SrGa3Ge (space group I4mm) by DFT (r2SCAN) -> magnetic moment per atom 0.00 Bohr magnetons per atom
Zr7Te (space group Fm-3m), (331) face by DFT (r2SCAN) -> surface energy γ 1.55 J/m^2